When the (110) surface of Ti4Ga5Sn (P4/m) (13.4 Å film) is calculated with MACE-MPA-0 (machine-learned potential), the specific surface energy is 1.7 J/m².
We ran PET-OMAD-S (machine-learned potential) on Zn3CdSSe2Te (Pm, no. 6) and found that its B_0 is 57 GPa.
When selenium incorporated on the tellurium sublattice (Se(Te)) (site 2 of 2) in La8Ge3AsTe4 (R-3m, no. 166) (1 out of 8) is calculated with r²SCAN, the mean density of states in a window of roughly ±0.4 eV centred on E_F is 0.239 states/eV per atom.
When a (10-10)-oriented surface of cesium dibromoiodate(I) (CsIBr2) (R-3m, no. 166) (3.7 Å thick film) is calculated with HSE06 (remark: doubtful: the cells may differ in a second way, such as a distortion that only some of them made, so their differences needn't come from the stated change), the avg. NN distance r_NN is 2.899 Å and the shortest nearest-neighbor distance is 2.642 Å.